{"formula": "Ba3Ti3O8", "sg": "P-1", "xc": "r²SCAN+U", "G [GPa]": 83, "Young's modulus E [GPa]": 206}
{"formula": "Hg4Cd6SnSe12", "sg": "P-42m", "xc": "r²SCAN+rVV10", "ΔH_f [eV per atom]": -0.51}
{"formula": "Pd5Te8Se2", "sg": "Cm", "xc": "r²SCAN+rVV10", "density [g/cm³]": 8.05, "formation energy ΔE_cp relative to the most competing phases [meV per atom]": 5, "E_coh [eV per atom]": 3.52, "DOS(E_F) [per eV per atom]": 0.43}
{"formula": "YAl2", "sg": "I41/amd", "case": "(1 0 5) surface", "xc": "r2SCAN", "surface energy σ [J m-2]": 1.26}
{"formula": "Sr4Ni", "sg": "Cmce", "xc": "r²SCAN+rVV10", "ΔH_f [eV per atom]": 0.04}
{"formula": "WAl5", "sg": "P6322", "case": "(10-10) surface", "xc": "r2SCAN", "electron work function [eV]": 4.26}
{"formula": "CaCo2Si3", "sg": "I4/mmm", "case": "(1 0 1) surface, ISPIN = 1", "xc": "r2SCAN", "electron work function [eV]": 3.53}
{"formula": "Cu2BeSiTe4", "sg": "I-4", "xc": "HSE06", "calculated E_g [eV]": 1.35}
{"formula": "Ba24Sr11ScO36", "sg": "Pmm2", "xc": "r²SCAN0", "V/N [Å^3/atom]": 19.4}
{"formula": "Zr4NbN4", "sg": "I4/m", "xc": "r2SCAN", "ΔH_f [eV per atom]": -1.68}
{"formula": "Nb2As4O15", "sg": "P21", "case": "(1 0 -2) surface", "xc": "r2SCAN", "surface energy σ [J m-2]": 0.66}
{"formula": "Li2MgGeTe4", "sg": "I-42m", "xc": "r2SCAN", "net spin moment [Bohr magnetons per atom]": 0.00}
{"formula": "La3SnO6", "sg": "R-3", "case": "Sr incorporated on the La sublattice", "xc": "r²SCAN, against HSE06's band edges", "donor depth below E_c [eV]": 1.63, "acceptor ionisation energy (E_A − E_V) [eV]": 1.67, "trap depth of the deepest defect level, relative to the nearest band edge [eV]": 1.63}
{"formula": "half-Heusler DyPtBi", "case": "C interstitial defect", "xc": "revTPSS", "remark": "4f moments left out", "C binding energy (one added atom) [eV]": -3.64, "lattice volume expansion due to a single carbon interstitial [Å³]": 7.2, "net spin moment change of the simulation cell after inserting one carbon atom [μB]": 0.00}
{"formula": "ScFe15Pt40", "sg": "P1", "xc": "r2SCAN", "maximum local magnetic moment [μB]": 3.45, "magnetic polarization J [T]": 0.89, "absolute spin polarisation at the Fermi level [%]": 56, "magnetic energy difference ΔE = E_other − E_FM (lowest-energy other order) [meV per magnetic atom]": 26}
{"formula": "NaHgPO4", "sg": "Cmcm", "xc": "HSE06", "calculated lowest direct bandgap [eV]": 3.64}
{"formula": "Tb2Ir2Hg", "sg": "C2/c", "case": "(0 0 1) surface", "xc": "r2SCAN", "surface energy σ [J m-2]": 1.36}
{"formula": "Ce2Co12Ge7", "sg": "P-6", "xc": "r2SCAN", "remark": "the magnetic order is undecided", "net spin moment [Bohr magnetons per atom]": 0.46}
{"formula": "SrIr2Ge2", "sg": "I4/mmm", "xc": "r2SCAN", "net spin moment [Bohr magnetons per atom]": 0.00}
{"formula": "PrPdIn", "sg": "P-62m", "case": "(11-21) surface", "xc": "r2SCAN", "E_ad (intact H2S, r2SCAN) [eV]": -0.69}
{"formula": "SrPtIn", "sg": "Pnma", "xc": "r2SCAN", "density [g/cm³]": 8.98, "formation energy ΔE_cp relative to the most competing phases [meV per atom]": -17, "E_coh [eV per atom]": 4.17, "DOS(E_F) [per eV per atom]": 0.48}
{"formula": "Hf6CN2", "sg": "P-31m", "case": "(2-1-11) surface", "xc": "r2SCAN", "electron work function [eV]": 4.04}
{"formula": "La5Si3", "sg": "P63/mcm", "case": "(10-12) surface", "xc": "r²SCAN+rVV10", "electron work function [eV]": 3.00}
{"formula": "Ti2Be2Ga", "sg": "P4/mbm", "case": "(1 1 1) surface", "xc": "r2SCAN", "surface energy σ [J m-2]": 2.44}